First-principles data

Q: What does DFT-r2SCAN give for LaCoNi2 (No. 166)?
A: The formation energy is -0.12 eV/atom.